Calculated properties

r2SCAN+rVV10 shifted to the HSE06 gap predicts that SeS (space group Fddd) has a calculated excess of the optical onset over the energy gap of 0.44 eV, a lowest photon energy with direct absorption coefficient α_dir ≥ 10 μm⁻¹ of 3.42 eV, an α_dir(589 nm) of 0.00 per μm and a theoretical maximum power conversion efficiency of a 0.5 μm thick solar cell from direct absorption of 13.1 %.
r2SCAN+rVV10 shifted to the HSE06 gap predicts that Ba3AgUS6 (space group R-3c) has a calculated excess of the optical onset over the energy gap of 0.26 eV, a lowest photon energy with direct absorption coefficient α_dir ≥ 10 μm⁻¹ of 2.97 eV, an α_dir(589 nm) of 0.00 per μm and a theoretical maximum power conversion efficiency of a 0.5 μm thick solar cell from direct absorption of 9.3 %.
r2SCAN+rVV10 shifted to the HSE06 gap gives BaCeLiSe3 (space group Cmcm, No. 63) a calculated excess of the optical onset over the energy gap of 1.17 eV, a lowest photon energy with direct absorption coefficient α_dir ≥ 10 μm⁻¹ of 4.88 eV, an α_dir(589 nm) of 0.00 per μm and a theoretical maximum power conversion efficiency of a 0.5 μm thick solar cell from direct absorption of 2.5 %.
r2SCAN+rVV10 shifted to the HSE06 gap gives C4H6Ag2Mo4N6O13 (space group P-1) a calculated excess of the optical onset over the energy gap of 0.47 eV, a lowest photon energy with direct absorption coefficient α_dir ≥ 10 μm⁻¹ of 4.27 eV, an α_dir(589 nm) of 0.00 per μm and a theoretical maximum power conversion efficiency of a 0.5 μm thick solar cell from direct absorption of 4.3 %.
r2SCAN shifted to the HSE06 gap predicts that LiCa2C3H (space group P4/mbm) has a calculated excess of the optical onset over the energy gap of 0.38 eV, a lowest photon energy with direct absorption coefficient α_dir ≥ 10 μm⁻¹ of 2.74 eV, an α_dir(589 nm) of 0.00 per μm and a theoretical maximum power conversion efficiency of a 0.5 μm thick solar cell from direct absorption of 11.9 %.
r2SCAN shifted to the HSE06 gap predicts that NpP2ClO8 (space group C2/m) has a calculated excess of the optical onset over the energy gap of 0.08 eV, a lowest photon energy with direct absorption coefficient α_dir ≥ 10 μm⁻¹ of 2.19 eV, an α_dir(589 nm) of 3.6 per μm and a theoretical maximum power conversion efficiency of a 0.5 μm thick solar cell from direct absorption of 21.3 %.
r2SCAN shifted to the HSE06 gap + SOC gives Bi2Te3 (space group C2/m) a calculated excess of the optical onset over the energy gap of 0.04 eV, a lowest photon energy with direct absorption coefficient α_dir ≥ 10 μm⁻¹ of 0.93 eV, an α_dir(589 nm) of 75 per μm and a theoretical maximum power conversion efficiency of a 0.5 μm thick solar cell from direct absorption of 10.2 %.
r2SCAN+rVV10 shifted to the HSE06 gap gives C8H10O3 (space group P21, No. 4) a calculated excess of the optical onset over the energy gap of 0.50 eV, a lowest photon energy with direct absorption coefficient α_dir ≥ 10 μm⁻¹ of 4.20 eV, an α_dir(589 nm) of 0.00 per μm and a theoretical maximum power conversion efficiency of a 0.5 μm thick solar cell from direct absorption of 0.1 %.
r2SCAN+rVV10 shifted to the HSE06 gap predicts that SrLaAsSe (space group R3m) has a calculated excess of the optical onset over the energy gap of 0.35 eV, a lowest photon energy with direct absorption coefficient α_dir ≥ 10 μm⁻¹ of 2.01 eV, an α_dir(589 nm) of 13 per μm and a theoretical maximum power conversion efficiency of a 0.5 μm thick solar cell from direct absorption of 21.3 %.
r2SCAN+rVV10 shifted to the HSE06 gap gives K2Se3Sn (space group P-1, No. 2) a calculated excess of the optical onset over the energy gap of 0.06 eV, a lowest photon energy with direct absorption coefficient α_dir ≥ 10 μm⁻¹ of 3.02 eV, an α_dir(589 nm) of 0.00 per μm and a theoretical maximum power conversion efficiency of a 0.5 μm thick solar cell from direct absorption of 9.1 %.
r2SCAN+U shifted to the HSE06 gap predicts that Mg3Fe2O7 (space group Cmc21) has a calculated excess of the optical onset over the energy gap of 0.31 eV, a lowest photon energy with direct absorption coefficient α_dir ≥ 10 μm⁻¹ of 1.91 eV, an α_dir(589 nm) of 14 per μm and a theoretical maximum power conversion efficiency of a 0.5 μm thick solar cell from direct absorption of 25.9 %.
r2SCAN+rVV10 shifted to the HSE06 gap gives Mn2RaSb2 (space group I4/mmm, No. 139) a calculated excess of the optical onset over the energy gap of 0.34 eV, a lowest photon energy with direct absorption coefficient α_dir ≥ 10 μm⁻¹ of 1.71 eV, an α_dir(589 nm) of 16 per μm and a theoretical maximum power conversion efficiency of a 0.5 μm thick solar cell from direct absorption of 21.1 %.
r2SCAN shifted to the HSE06 gap gives F6RhTl2 (space group P-3m1, No. 164) a calculated excess of the optical onset over the energy gap of 0.07 eV, a lowest photon energy with direct absorption coefficient α_dir ≥ 10 μm⁻¹ of 2.91 eV, an α_dir(589 nm) of 3.7 per μm and a theoretical maximum power conversion efficiency of a 0.5 μm thick solar cell from direct absorption of 17.2 %.
r2SCAN+rVV10 shifted to the HSE06 gap predicts that C11H10ClNO3 (space group P21, No. 4) has a calculated excess of the optical onset over the energy gap of 0.00 eV, a lowest photon energy with direct absorption coefficient α_dir ≥ 10 μm⁻¹ of 3.69 eV, an α_dir(589 nm) of 0.00 per μm and a theoretical maximum power conversion efficiency of a 0.5 μm thick solar cell from direct absorption of 0.6 %.
r2SCAN+U shifted to the HSE06 gap predicts that Mn2OF3 (space group Imma) has a calculated excess of the optical onset over the energy gap of 0.08 eV, a lowest photon energy with direct absorption coefficient α_dir ≥ 10 μm⁻¹ of 1.98 eV, an α_dir(589 nm) of 34 per μm and a theoretical maximum power conversion efficiency of a 0.5 μm thick solar cell from direct absorption of 29.7 %.
r2SCAN+rVV10 shifted to the HSE06 gap gives LiO2Tl3 (space group C2/m, No. 12) a calculated excess of the optical onset over the energy gap of 0.23 eV, a lowest photon energy with direct absorption coefficient α_dir ≥ 10 μm⁻¹ of 2.10 eV, an α_dir(589 nm) of 10 per μm and a theoretical maximum power conversion efficiency of a 0.5 μm thick solar cell from direct absorption of 26.1 %.